Task: estimate the r2SCAN+rVV10 result for the reaction Cl* + H* → HCl(g) (recombinative desorption) at facing atoms of two dimer rows (Si-Cl and Si-H) on otherwise clean Si(001)-2×1 (2.36 nm² cell).
Answer: zero-point energy difference between transition state and initial state -0.10 eV

Q: What does r2SCAN+rVV10 give for the etch step (*O)Si(OH)3 + H2O(g) → *OH + Si(OH)4(g) (H2O breaking the last Si-O back bond, with a neighbouring group of the surface as the proton's relay; once the site has reacted with 2 H2O) on α-cristobalite SiO2(101) slab terminated by 4.9 single Si–OH groups per nm² of surface (1.63 nm² surface cell)?
A: The zero-point contribution to the activation barrier measured from the adsorbed reactant is -0.08 eV, the ZPE correction to the transition-state energy relative to the separated reactants is 0.04 eV, the vibrational zero-point correction to ΔE_ads of the unreacted molecule is 0.12 eV and the ΔE_ZPE (separated reactants → separated products) is -0.03 eV.

Q: What does r2SCAN+rVV10 give for the etch step (*N)2(*NH)TiF + H2O(g) → (*N)2TiF(OH)···*NH2 (H2O adding across the Ti-N back bond (to *NH); Ti in place of the reacting Si atom) on β-Si3N4(0001) slab capped with 6.0 NH2/nm² and 6.0 NH/nm² (1.50 nm² surface cell)?
A: The zero-point contribution to the activation barrier measured from the adsorbed reactant is -0.07 eV, the ZPE correction to the transition-state energy relative to the separated reactants is 0.02 eV, the vibrational zero-point correction to ΔE_ads of the unreacted molecule is 0.08 eV and the ZPE correction to the reaction energy (separated reactants → product) is 0.14 eV.